DFT results

La2Se3O9 (Pnma), evaluated at temperature T = 300 K
functional: r2SCAN meta-GGA
median free path of the heat carriers: 10 nm
median phonon group velocity (heat-carrying modes): 2.0 km/s
κ-weighted median phonon relaxation time: 3.9 ps